Computed values

## trigonal yttrium gallium oxide (YGaO<sub>2</sub>) (#157)
DFT (r2SCAN) results
density: 5.38 g/cm³
energy above competing phases: 122 meV/atom
cohesive energy: 5.91 eV/atom
states at Fermi level: 0.08 per eV per atom

## monoclinic AlBO<sub>3</sub> (#12)
DFT (r2SCAN) results
density: 3.79 g/cm³
energy above competing phases: 82 meV/atom
cohesive energy: 6.54 eV/atom

## LuPd2 (Fd-3m)
DFT (r2SCAN) results
density: 11.91 g/cm³
cohesive energy: 4.98 eV/atom
states at Fermi level: 0.465 per eV per atom

## trigonal Co<sub>2</sub>Ni intermetallic (#164)
r2SCAN+rVV10 results
density: 9.30 g/cm³
energy above competing phases: 36 meV/atom
cohesive energy: 4.95 eV/atom
states at Fermi level: 0.80 per eV per atom

## ZnGeO2 (P212121)
DFT (r2SCAN) results
density: 4.87 g/cm³
energy above competing phases: 64 meV/atom
cohesive energy: 4.23 eV/atom

## orthorhombic KBa<sub>11</sub>Ti<sub>9</sub>V<sub>3</sub>N<sub>24</sub> (#35)
DFT (r2SCAN) results
density: 5.44 g/cm³
cohesive energy: 5.46 eV/atom

## orthorhombic europium dysprosium silicide (Eu<sub>3</sub>Dy<sub>2</sub>Si<sub>3</sub>) (#42)
DFT (r2SCAN) results
density: 6.85 g/cm³
energy above competing phases: 35 meV/atom
states at Fermi level: 0.55 per eV per atom

## hexagonal tin selenide (Sn<sub>3</sub>Se<sub>5</sub>) (#187)
r2SCAN+rVV10 results
density: 6.01 g/cm³
energy above competing phases: 133 meV/atom
cohesive energy: 3.31 eV/atom
states at Fermi level: 0.31 per eV per atom

## RhVOF4 (Cc)
r2SCAN+U results
density: 5.16 g/cm³
energy above competing phases: 88 meV/atom

## ZnSc2CrO6 (C2/c)
r2SCAN+U results
density: 3.97 g/cm³
energy above competing phases: 225 meV/atom

## triclinic platinum tin sulfide (PtSnS<sub>2</sub>) (#1)
r2SCAN+rVV10 results
density: 7.94 g/cm³
energy above competing phases: 81 meV/atom
cohesive energy: 4.45 eV/atom

## AuF6Y (No. 128)
DFT (r2SCAN) results
density: 5.72 g/cm³
energy above competing phases: 15 meV/atom
cohesive energy: 4.42 eV/atom